Calculated properties

| Compound | Symmetry | System | Theory | Work function Φ [eV] |
|---|---|---|---|---|
| Zr3Ir4 | R-3 | (14-50) surface | r²SCAN | 4.27 |
| TiSbTe | Immm | (010) surface | r²SCAN | 4.83 |
| Pt$_{2}$TaW$_{2}$ | P4/mmm, tetragonal | (110) slab | r²SCAN | 4.90 |
| Mg$_{11}$O$_{21}$V$_{10}$ | P$\bar{3}$m1, trigonal | (0001) slab | r²SCAN | 5.20 |
| Al$_{2}$CGa$_{2}$ | R$\bar{3}$m, rhombohedral | (0001) slab | r²SCAN | 4.84 |
| Nb3Rh11Cu4 | Cmmm | (010) surface | r²SCAN | 4.65 |
| Pt$_{3}$Te$_{8}$ | R$\bar{3}$, rhombohedral | (10$\bar{1}$0) slab | RPBE | 4.55 |
| K$_{2}$O$_{3}$Re | Immm, orthorhombic | (001) slab | PBEsol | 1.68 |
| Al$_{3}$Ca | Cmcm, orthorhombic | (021) slab | r²SCAN | 3.02 |
| B$_{4}$ErHoOs$_{2}$ | P2$_{1}$/m, monoclinic | (011) slab | r2SCAN+rVV10 | 2.65 |
| Al$_{6}$Co$_{3}$ScSi$_{2}$ | P6/mmm, hexagonal | (10$\bar{1}$1) slab | r²SCAN | 4.08 |
| MnP-type AsMo | Pnma, orthorhombic | (101) slab | r²SCAN | 4.68 |
| HfNi$_{2}$Zr$_{2}$ | C2/m, monoclinic | (10$\bar{1}$) slab, non-spin-polarized | r²SCAN | 3.26 |
| Al$_{3}$Lu$_{2}$Os | P6$_{3}$/mmc, hexagonal | (10$\bar{1}$2) slab | r²SCAN | 3.71 |
| CoPPt | Pnma, orthorhombic | (302) slab, non-spin-polarized | r²SCAN | 5.11 |
| Cu$_{7}$Nb$_{3}$O$_{18}$Ta$_{2}$V | C2/m, monoclinic | (110) slab | r²SCAN | 4.33 |